Calculated properties

| Formula | Symmetry | Functional | Calculated band gap [eV] |
|---|---|---|---|
| orthorhombic BeF<sub>4</sub>Li<sub>2</sub> | Pbam | r2SCAN | 9.75 |
| orthorhombic CrLiO<sub>4</sub>Ta | Imma | HSE06 | 1.83 |
| magnesite (CMgO<sub>3</sub>) | - | HSE06 | 7.16 |
| monoclinic Fe<sub>3</sub>LiO<sub>4</sub> | C2/m | r²SCAN+U | 1.20 |